Computed values

With ωB97M-V//ωB97X-D3(BJ), we obtain for the gas-phase dissociative electron attachment e⁻ + SiMe3(NMe2) → SiMe2(NMe2)⁻ + CH3 (remark: not checked against measurements) a 0 K thermochemical limit for the reaction of 3.03 eV.
With B2GP-PLYP-D3(BJ)//ωB97X-D3(BJ), we obtain for the gas-phase electron–AlH2(SH) collision process yielding the AlH(SH)⁺ fragment ion, a neutral H atom and 2 free electrons (remark: not checked against measurements) a 0 K thermochemical limit for the reaction of 10.57 eV.
With PBE0-D3(BJ)//ωB97X-D3(BJ), we obtain for the Ti⁺ + F⁻ ion-pair channel in gas-phase electron–TiF collisions (remark: not checked against measurements) a 0 K thermochemical limit for the reaction of 9.25 eV.
With PBE0-D3(BJ)//ωB97X-D3(BJ), we obtain for the gas-phase dissociative electron attachment e⁻ + ZrOI → ZrO⁻ + I (remark: not checked against measurements) a 0 K thermochemical limit for the reaction of 2.37 eV.
Calculations on Ir(N2)⁻ formation from gaseous Ir(CO)(N2) by electron-induced dipolar dissociation with loss of CO⁺ with ωB97M-V//ωB97X-D3(BJ) (remark: not checked against measurements; unsure, as CCSD(T) disagrees; a ground state's spin is unsure) yield a 0 K thermochemical limit for the reaction of 16.21 eV.
With r²SCAN-D4//ωB97X-D3(BJ), we obtain for RuI2(CO)3⁻ formation from gaseous RuI2(CO)4 by electron-induced dipolar dissociation with loss of CO⁺ (remark: not checked against measurements) a 0 K thermochemical limit for the reaction of 12.16 eV.
With ωB97M-V//ωB97X-D3(BJ), we obtain for the gas-phase dissociative ionization e⁻ + HfCl3(acac) → HfCl2(acac) + Cl⁺ + 2 e⁻ (acac: acetylacetonato) (remark: not checked against measurements) a 0 K thermochemical limit for the reaction of 17.40 eV.
With ωB97M-V//ωB97X-D3(BJ), we obtain for gas-phase negative ion formation via e⁻ + RuCl2Br2 → RuCl2Br + Br⁻ (remark: not checked against measurements) a 0 K thermochemical limit for the reaction of -1.43 eV.
Calculations on the SiBrI⁻ + Br dissociation channel of electron attachment to an isolated SiBr2I molecule with CCSD(T)//ωB97X-D3(BJ) (remark: not checked against measurements) yield a 0 K thermochemical limit for the reaction of 0.53 eV.
Calculations on the dissociative (e, 2e) ionization of an isolated InH3(C2H4) molecule into free C2H4 and the loosely bound complex InH3⁺ with r²SCAN-D4//ωB97X-D3(BJ) (remark: not checked against measurements) yield a 0 K thermochemical limit for the reaction of 9.87 eV.
With r²SCAN-D4//ωB97X-D3(BJ), we obtain for the gas-phase dissociative electron attachment e⁻ + AlMe(vinyl) → AlMe + C2H3⁻ (remark: not checked against measurements) a 0 K thermochemical limit for the reaction of 1.88 eV.
Calculations on the gas-phase dissociative ionization e⁻ + NiCl2(thf) → NiCl2 + THF⁺ + 2 e⁻ (thf: tetrahydrofuran) with PBE0-D3(BJ)//ωB97X-D3(BJ) (remark: not checked against measurements) yield a 0 K thermochemical limit for the reaction of 10.05 eV.
With r²SCAN-D4//ωB97X-D3(BJ), we obtain for the electron-impact fragmentation of InHCl gas into the cation InH⁺ and the atomic anion Cl⁻ (remark: not checked against measurements) a 0 K thermochemical limit for the reaction of 7.24 eV.
With B2GP-PLYP-D3(BJ)//ωB97X-D3(BJ), we obtain for the gas-phase dissociative ionization e⁻ + IrCp(C2Me2) → Ir(C2Me2)⁺ + Cp + 2 e⁻ (C2Me2: 2-butyne) (remark: not checked against measurements; a ground state's spin is unsure) a 0 K thermochemical limit for the reaction of 11.82 eV.
Calculations on the CHI2⁻ + I dissociation channel of electron attachment to an isolated CHI3 molecule with ωB97M-V//ωB97X-D3(BJ) (remark: not checked against measurements) yield a 0 K thermochemical limit for the reaction of -0.05 eV.
Calculations on the gas-phase dissociative electron attachment e⁻ + Nb(NtBu)F → NbF⁻ + NtBu with PBE0-D3(BJ)//ωB97X-D3(BJ) (remark: not checked against measurements; a ground state's spin is unsure) yield a 0 K thermochemical limit for the reaction of 4.47 eV.
With B2GP-PLYP-D3(BJ)//ωB97X-D3(BJ), we obtain for the gas-phase dissociative electron attachment e⁻ + WCl(OH) → W(OH)⁻ + Cl (remark: not checked against measurements; a ground state's spin is unsure) a 0 K thermochemical limit for the reaction of 4.17 eV.
With CCSD(T)//ωB97X-D3(BJ), we obtain for the gas-phase electron–InH2I collision process yielding the InH2⁺ fragment ion, a neutral I atom and 2 free electrons (remark: not checked against measurements) a 0 K thermochemical limit for the reaction of 9.71 eV.
Calculations on Cl⁺ fragment ion production via e⁻ + TeOCl2 → TeOCl + Cl⁺ + 2e⁻ in the gas phase with r²SCAN-D4//ωB97X-D3(BJ) (remark: not checked against measurements) yield a 0 K thermochemical limit for the reaction of 15.69 eV.
Calculations on the gas-phase ion-pair formation e⁻ + TiCl3(NC4H8) → TiCl2(NC4H8)⁺ + Cl⁻ + e⁻ (ligand: pyrrolidino) with ωB97M-V//ωB97X-D3(BJ) (remark: not checked against measurements) yield a 0 K thermochemical limit for the reaction of 7.99 eV.
Calculations on the gas-phase dissociative electron attachment e⁻ + Htfac → CH3C(O)CHCCF3⁻ + OH (parent molecule: trifluoroacetylacetone (enol)) with PBE0-D3(BJ)//ωB97X-D3(BJ) (remark: not checked against measurements) yield a 0 K thermochemical limit for the reaction of 2.64 eV.
With r²SCAN-D4//ωB97X-D3(BJ), we obtain for the gas-phase ion-pair formation e⁻ + ZnMe(StBu) → ZnMe⁺ + StBu⁻ + e⁻ (remark: not checked against measurements) a 0 K thermochemical limit for the reaction of 8.90 eV.
Calculations on the gas-phase dissociative ionization e⁻ + RhBr2 → RhBr⁺ + Br + 2 e⁻ with ωB97M-V//ωB97X-D3(BJ) (remark: not checked against measurements; includes a large, rough spin-orbit shift) yield a 0 K thermochemical limit for the reaction of 11.16 eV.
Calculations on the gas-phase dissociative ionization e⁻ + c-C4H3F5 → C4H2F5⁺ (SMILES FC1[CH]C(F)(F)C1(F)F) (rearranged) + H + 2 e⁻ (parent molecule: 1,1,2,2,3-pentafluorocyclobutane) with PBE0-D3(BJ)//ωB97X-D3(BJ) yield a 0 K thermochemical limit for the reaction of 12.28 eV.